Computed values

Q: What does ωB97X-D3(BJ) give for gaseous TaCl4(OiPr) (name: tetrachloro(isopropoxo)tantalum)?
A: The widest angle at tantalum between Ta–Cl and Ta–O bonds is 116 deg.